We ran DFT (r2SCAN) on Sr₂Cu₆P₅(101) surface (No. 139) (terminated by Cu over P, P, Cu and Sr) and found that its outward relaxation of surface Cu atoms relative to the slab center is -0.30 Å.
We ran DFT (r2SCAN) on the Hᵢ–Li_{Be} complex in wurtzite BeO and found that its metastable acceptor ionization energy (0/-1) is 6.21 eV and its metastable ε(-1/-2) − E_v is 4.75 eV.
We ran DFT (r2SCAN) on Ba₄Au₃Si₂₀(100) surface (No. 223) (terminated by 2 Si over 4 Si) and found that its E_vac − E_F is 4.42 eV.
We ran DFT (r2SCAN) on Al migration by the interstitial mechanism in GeO2 (α-quartz, charge +3) (remark: this method missed its lab check) and found that its ΔE_m ([0 0 1] direction) is 0.40 eV.
We ran r²SCAN with HSE06 band edges on interstitial O in Dy2O3 (Ia-3) (in the growth that favours it most) and found that its formation energy ΔE_f with the Fermi level at the center of the bandgap is 0.20 eV.
We ran r²SCAN with HSE06 band edges on Cl_{S} in Be₂SeS (No. 122) and found that its ε(+1/-1) − E_v is 3.46 eV and its E_c − ε(+1/-1) is 0.24 eV.
We ran hybrid DFT (HSE06) on the (111) surface of FeRh2S4 (Fd-3m) (ending in Rh over Fe, from the bulk band edges) and found that its E_vac − E_CBM is 2.93 eV.
When the (0001) surface of Y2NS (R-3m) (ending in half a plane of S over Y) is calculated with DFT (r2SCAN), the E_vac − E_F is 4.82 eV.